First-principles data

DFT (LDA) run on ordered Cd0.75Zn0.25Se (P-43m), using the Cd3ZnS4 cell parameters finished: computed direct band gap = 0.692 eV
DFT-PBE run on CsPbClBr2 (P4/mmm), [100] axis strained by -4.5%, remaining dimensions unchanged finished: hole conductivity effective mass (directional harmonic mean) = 0.152 m_e, ΔE vs. the undeformed cell = 14.46 meV per atom, uniaxial stress (tension positive) = -2.682 GPa